DFT results

half-Heusler TiCoSb by derived from AMSET without the carriers' screening of phonons (r2SCAN's bands fitted to HSE06's, with spin-orbit coupling), and from the phonons' Boltzmann equation (r2SCAN) => figure of merit zT at 900 K and optimal hole doping, with κl scaled from its 300 K value 0.56
Cd2ZnAs6 in #22, temperature: 900, bands: hse06, carriers: holes, doping: 19 by derived from AMSET without the carriers' screening of phonons (r2SCAN's bands fitted to HSE06's, with spin-orbit coupling), and from the phonons' Boltzmann equation (r2SCAN+rVV10) => figure of merit zT at 900 K and optimal hole doping, with κl scaled from its 300 K value 2.01
Cu2SiTe3 in Cc, temperature: 300 by derived from AMSET without the carriers' screening of phonons (r2SCAN's bands fitted to HSE06's, with spin-orbit coupling), and from the phonons' Boltzmann equation (r2SCAN) => figure of merit zT at 900 K and optimal hole doping, with κl scaled from its 300 K value 1.27
Sr3BiN in #221, temperature: 300 by derived from AMSET without the carriers' screening of phonons (r2SCAN's bands fitted to HSE06's, with spin-orbit coupling), and from the phonons' Boltzmann equation (r2SCAN) => figure of merit zT at 900 K and optimal hole doping, with κl scaled from its 300 K value 0.38
Sn3As4 in #215, temperature: 300 by derived from AMSET without the carriers' screening of phonons (r2SCAN's bands fitted to HSE06's, with spin-orbit coupling), and from the phonons' Boltzmann equation (r2SCAN) => figure of merit zT at 900 K and optimal hole doping, with κl scaled from its 300 K value 1.71
Fe2TiSi in Fm-3m, temperature: 300 by derived from AMSET without the carriers' screening of phonons (r2SCAN's bands fitted to HSE06's, with spin-orbit coupling), and from the phonons' Boltzmann equation (r2SCAN) => figure of merit zT at 900 K and optimal hole doping, with κl scaled from its 300 K value 0.22
PdAu2SiSe4 in #72, temperature: 300 by derived from AMSET without the carriers' screening of phonons (r2SCAN's bands fitted to HSE06's, with spin-orbit coupling), and from the phonons' Boltzmann equation (r2SCAN+rVV10) => figure of merit zT at 900 K and optimal hole doping, with κl scaled from its 300 K value 1.09
Si2C in #138, temperature: 300 by derived from AMSET without the carriers' screening of phonons (r2SCAN's bands fitted to HSE06's, with spin-orbit coupling), and from the phonons' Boltzmann equation (r2SCAN) => figure of merit zT at 900 K and optimal hole doping, with κl scaled from its 300 K value 0.050
La3BiO7 in #63 by derived from AMSET without the carriers' screening of phonons (r2SCAN's bands fitted to HSE06's, with spin-orbit coupling), and from the phonons' Boltzmann equation (r2SCAN) => figure of merit zT at 900 K and optimal hole doping, with κl scaled from its 300 K value 0.090
YGeSbTe4 in #8 by derived from AMSET without the carriers' screening of phonons (r2SCAN's bands fitted to HSE06's, with spin-orbit coupling), and from the phonons' Boltzmann equation (r2SCAN+rVV10) => figure of merit zT at 900 K and optimal hole doping, with κl scaled from its 300 K value 0.75
ordered AgIn0.5Ga0.5TeSe in #5, temperature: 300 by derived from AMSET without the carriers' screening of phonons (r2SCAN's bands fitted to HSE06's, with spin-orbit coupling), and from the phonons' Boltzmann equation (r2SCAN) => figure of merit zT at 900 K and optimal hole doping, with κl scaled from its 300 K value 2.20
Si19C4 in #218, temperature: 300 by derived from AMSET without the carriers' screening of phonons (r2SCAN's bands fitted to HSE06's, with spin-orbit coupling), and from the phonons' Boltzmann equation (r2SCAN) => figure of merit zT at 900 K and optimal hole doping, with κl scaled from its 300 K value 0.17